Calculated properties

With r2SCAN, we obtain for bromine substituting for sulfur in TiS (P6̄m2, no. 187) (1 in 18) an a of 3.278 Å, a c-axis lattice parameter of 3.221 Å, an average bond length at the dopant site (6 nearest neighbors) of 2.567 Å and a ΔV/V (per-atom volumes) of 1.042 %.

Calculations on antimony substituting for molybdenum (site 1 of 2) in SnVMo₂S₈ (P3m1, no. 156) (1 in 6) with r2SCAN+rVV10 yield a substitutional energy of 4.45 eV.